Task: estimate the HSE06 ΔSCF on r2SCAN+rVV10 geometries result for a Zr atom (in C9H17N2Zr; bonded to 2 N and 5 C, and to 3 O of the surface) of the adsorbed product of the step O-H* + ZrCp(NMe2)3 → O-Zr(C5H5)(NMe2)2* + HNMe2 on hydroxylated (0001) surface of α-Al2O3 with a bridging OH density of 15.3 nm⁻² (coverage 0.73 per nm²) (remark: its lab check passed, but had no case like this; its calibration, in a metal, may not carry over; the product may have lower forms; less sure for a transition metal in a compound).
Answer: Zr 3d5/2 XPS binding energy referred to the vacuum level of the surface before adsorption and calibrated to a single measured peak 185.09 eV

Q: What does PBEsol (partly with r2SCAN force constants) + T-matrix and Boltzmann transport give for a Cd-for-Si substitution (Cd_Si) in 3C-SiC (charge +1, 3 unpaired electrons, no free-carrier scattering, 1e20 defects/cm³) (remark: the same calculation in r2SCAN missed its lab check on dopants that give free carriers; the defect's scattering is probably a little low; leaves out scattering by the defect's spin or reorientation; may not be converged in the phonon mesh; from a small supercell, whose images affect the defect strongly; sensitive to a small gap between the defect's levels)?
A: The κ_lat(200 K) is 230 W m⁻¹ K⁻¹, the κ_lat(400 K) is 145 W m⁻¹ K⁻¹ and the κ_lat(600 K) is 107 W m⁻¹ K⁻¹.

Task: estimate the RPBE//r2SCAN+rVV10 result for the reaction SiH2Cl* → SiH* + HCl(g) (elimination from an adsorbed fragment; the group's Cl leaves with one of its own H atoms) at the two atoms of one dimer (Ge-SiH2Cl and Ge-H) on 2×1-reconstructed Ge(001), otherwise H-terminated (2.56 nm² cell) (remark: not checked against measurements).
Answer: E_rxn to fully separated products 2.46 eV, surface reaction energy excluding product desorption 2.58 eV and energy required to desorb the gaseous product -0.13 eV

Q: What does r2SCAN + Landauer transport give for the C11b WSi2(110) / one sheet of graphene / C11b WSi2(110) junction (listed from the bottom up, matched at 4:13:4 surface cells, strained by up to 1.2%, each crystal's close-packed rows turned from the last one's by 16° then 16°, taking the sheet's zigzag rows) (remark: this method missed its lab check on sharp joins of pure metals; an idealized interface; sensitive to the cell, as the crystal has few channels; a lower structure may exist)?
A: The RA is 31.0 fΩ m², the average reflection probability R is 80.5 % and the areal Landauer conductance is 0.02600 ×10¹⁵ S/m².